[r2SCAN+U] Cr2LiO4 (space group Pmc2_1, #26): density = 4.36 g/cm³
[r2SCAN+rVV10] Hg2NaO2I (space group P6_222, #180) (remark: without LO-TO splitting): top optical phonon = 598 cm-1
[r²SCAN] CdFe6Ge6 (space group P6/mmm, #191): volume = 14 Å³/atom
[GGA-PBE] IrLa2Si2 (space group Pbam, #55): density = 8.22 g/cm³, energy above competing phases = 95 meV/atom, cohesive energy = 5.78 eV/atom, states at Fermi level = 0.52 per eV per atom